vdW-DF gives Lu4AuCu2Ga (space group R-3m) (on the lattice of Sc4AuCu2Ga) a DOS near E<sub>F</sub> (about ±0.2 eV) of 0.580 states/eV per atom. r²SCAN predicts that CoIrGe<sub>2</sub> (space group #4) has a DOS near E<sub>F</sub> (about ±0.2 eV) of 0.340 states/eV per atom. GGA-PBEsol gives Sr<sub>3</sub>RuO<sub>6</sub> (space group #12) (uniaxial strain ε = -0.5% along [100]) a DOS near E<sub>F</sub> (about ±0.2 eV) of 0.489 states/eV per atom, a spin polarization near E<sub>F</sub> of 93.19 %, a maximum site-projected spin moment of 1.272 Bohr magnetons, a strain energy per atom of 0.185 meV atom⁻¹ and a tension-positive uniaxial stress of -0.704 GPa. GGA-PBEsol predicts that Nb<sub>2</sub>Ti<sub>3</sub>V<sub>4</sub> (space group #164) ((0001) plane strained biaxially by +2%) has a DOS near E<sub>F</sub> (about ±0.2 eV) of 1.162 states/eV per atom, a strain energy per atom of 6.559 meV atom⁻¹ and an avg. in-plane stress (+ = tension) of 3.651 GPa. r²SCAN gives VMo<sub>8</sub> (space group #139) a DOS near E<sub>F</sub> (about ±0.2 eV) of 0.518 states/eV per atom, an arithmetic mean of the Voigt and Reuss shear moduli of 122.5 GPa, an E<sub>Hill</sub> of 318.4 GPa, an elastic tensor component C<sub>11</sub> of 486.1 GPa, an elastic tensor component C<sub>12</sub> of 161.0 GPa and an elastic tensor component C<sub>13</sub> of 151.3 GPa. r²SCAN gives ScHf3C2O2 (space group P3m1) a DOS near E<sub>F</sub> (about ±0.2 eV) of 0.278 states/eV per atom. r²SCAN gives LaAg<sub>2</sub>Zn (space group #15) a DOS near E<sub>F</sub> (about ±0.2 eV) of 0.467 states/eV per atom. LDA gives Ta<sub>3</sub>CrAl<sub>2</sub>C<sub>2</sub> (space group #156) a DOS near E<sub>F</sub> (about ±0.2 eV) of 0.393 states/eV per atom.